Simulation summary

RPBE gives the (110) monoclinic Pd5B surface [P21/c, monoclinic] a surface energy per unit area of 1.15 J m⁻².

r2SCAN predicts that the (01-12) rhombohedral ordered PbTe0.5S0.5 surface [R-3m, rhombohedral] has a surface energy per unit area of 0.29 J m⁻².

r2SCAN predicts that the (100) cubic Nb3V surface [Fm-3m, cubic] has a surface energy per unit area of 2.42 J m⁻².

r2SCAN predicts that the (01-12) rhombohedral Sr2Rh3Sn surface [R-3m, rhombohedral] has a surface energy per unit area of 1.09 J m⁻².

r2SCAN predicts that the (01-12) trigonal W2Al surface [P-3m1, trigonal] has a surface energy per unit area of 2.72 J m⁻².

r2SCAN predicts that the (001) orthorhombic Bi24V2O41 surface [P222, orthorhombic] has a surface energy per unit area of 0.60 J m⁻².

r2SCAN predicts that the (130) orthorhombic KCuZrS3 surface [Cmcm, orthorhombic] has a surface energy per unit area of 0.41 J m⁻².

r2SCAN predicts that the (100) surface of GeSi7 [P-43m] has a surface energy per unit area of 1.57 J m⁻².

r²SCAN+rVV10 predicts that the (102) tetragonal BaCuSF surface [P4/nmm, tetragonal] has a surface energy per unit area of 0.62 J m⁻².

r2SCAN gives the (321) tetragonal Ta4CoBe surface [I422, tetragonal] (spin-paired calculation) a surface energy per unit area of 2.89 J m⁻².

r²SCAN+rVV10 gives the (101) tetragonal HgInAlSe4 surface [I-4, tetragonal] (remark: may be polar) a surface energy per unit area of 0.50 J m⁻².

PBEsol predicts that the (10-12) hexagonal CaAcIn surface [P63/mmc, hexagonal] has a surface energy per unit area of 0.87 J m⁻².